At the r2SCAN+rVV10 level, perovskite SrHfO3 with 1 Zn and 2 Nb both substituting for Hf per 8 formula units (lowest arrangement found, stress-free, space group P-1, pseudocubic axes a ≤ b ≤ c) (remark: not checked against measurements) shows a lattice constant a of 4.036 Å, a lattice constant b of 4.049 Å, a lattice constant c of 4.055 Å, a volume per formula unit of 66.25 Å³, a mean bond angle at the anions that join octahedra of 159.3 degrees and a largest deviation of a cell angle from 90° of 0.2 degrees.
At the PBEsol on HSE06 geometries level, the S(C)–B(Si) complex in 4H-silicon carbide (P63mc, No. 186) (4H polytype, charge 0, spin 1/2, on the hexagonal site of C and the hexagonal site of Si, about Cs symmetry, nucleus: C with 4 Si at 1.89 Å, 3.57 Å from the atom with the most spin, mean of 2 alike) (remark: the cell is far too small for this state; sensitive to the k-mesh) shows an isotropic ¹³C hyperfine coupling a of 32.2 MHz, an axial ¹³C hyperfine coupling b (A∥ = a + 2b) of -0.15 MHz and a net spin on the atom (in its Voronoi cell) of 0.007 electrons.
At the r2SCAN+rVV10 on rescaled rev-vdW-DF2 geometries level, a single substitutional Ir impurity in the surface plane of Ru(10-11) (remark: the same calculation in rev-vdW-DF2 missed its lab check on pure metals) shows a substitution energy (Ir taken from solid Ir, Ru returned to solid Ru) of -0.43 eV and a segregation energy (from the like site 4.4 Å deep, negative if this site is favored) of -0.19 eV.
At the RPBE level, a single Pd adatom at a close-packed step of Au(100) shows an energy at the step's foot relative to the terrace of -0.127 eV.
According to optB88-vdW//rev-vdW-DF2, *MoCl5 → *MoCl4 + *Cl on Mo(110) predosed with aluminum to 14.3 atoms nm⁻² (1.12 nm² cell) (remark: the same calculation in rev-vdW-DF2 missed its lab check on clean surfaces' barriers; it may split as it lands) has an activation barrier from the adsorbed reactant of 0.05 eV.
At the r2SCAN level, an N-vacancy defect near the interface of pseudomorphically strained Al0.5Ga0.5N on GaN(0001) (6.0 Å into the Al0.5Ga0.5N from interface 1, the Ga face, (0001), of GaN against Al0.5Ga0.5N, at a site bonded to 2 Al + 2 Ga) (remark: one site in one model; a metastable level in HSE06; the same calculation in HSE06 missed its lab check) shows a transition level above valence band of GaN (+3/+2) of 0.20 eV and a transition level above valence band of GaN (+2/+1) of 0.07 eV.
According to LAK on r2SCAN geometries, a Ga atom (bonded to 4 O; 2.60 Å from the defect) at an O vacancy (charge +2; the missing O was bonded to 2 Ga and 1 Zn; nearest metals Ga at 1.9 Å, Zn at 2.6 Å, Ga at 2.6 Å, Ga at 3.3 Å and Zn at 3.4 Å) in amorphous In-Ga-Zn oxide (In:Ga:Zn = 1:3:2) (remark: such values missed their lab check; a learned potential made the glass) has a quadrupole coupling C_Q of ⁷¹Ga of 37.5 MHz.
At the HISS level, Mg(Zr) in m-zirconia (net spin 0 μB at charge 0 and 1 μB at charge -1) (remark: a lower electronic state was found; one charge is never the lowest (negative U); such values missed their lab check) shows a relaxation energy (charge 0, from the geometry of charge -1) of 3.66 eV.